First-principles data

| Crystal | Space group | Case | Method | Remark | Result |
|---|---|---|---|---|---|
| Mg3Cd3S5Se | P3m1 | - | r²SCAN | - | harmonic mean of the directional hole effective masses 0.608 mₑ |
| high quartz (SiO2) | - | - | r²SCAN | doubtful | harmonic mean of the directional hole effective masses 2.765 mₑ |
| Au3AsS3 | R3c | - | GGA-PBEsol | - | harmonic mean of the directional hole effective masses 0.752 mₑ |
| GeSi2N4 | Imma | biaxially strained by -1.6% in the (001) plane | GGA-PBEsol | doubtful | harmonic mean of the directional hole effective masses 0.707 mₑ |
| KBiHf2O6 | Pmm2 | - | GGA-PBE | doubtful | harmonic mean of the directional hole effective masses 1.701 mₑ |
| Pb2SnTiO6 | Pmm2 | - | GGA-PBE | - | harmonic mean of the directional hole effective masses 0.546 mₑ |
| Ca3ZnO4 | P4/mmm | - | GGA-PBEsol | doubtful | harmonic mean of the directional hole effective masses 1.435 mₑ |
| YAlN2 | P4/mmm | - | GGA-PBEsol | - | harmonic mean of the directional hole effective masses 0.226 mₑ; GH 139.9 GPa; polycrystalline Young's modulus (Hill) 335.6 GPa; second-order elastic constant C11 376.5 GPa; second-order elastic constant C12 76.31 GPa |